Calculated properties

vanadium gallium carbide (V2GaC) in R-3m was studied in PET-MAD-S 1.6 (machine-learned potential), where its incompressibility equals 149 GPa.
Within SevenNet-0 (machine-learned potential), Hf3C2O in P-3m1 is found to have an incompressibility of 232 GPa.
Within hybrid DFT (HSE06), strontium nickel silicide (SrNiSi) in P4/nmm is found to have an incompressibility of 26 GPa.
tin platinum germanide (SnPtGe) in F-43m was studied in DFT (LDA), where its incompressibility equals 124 GPa.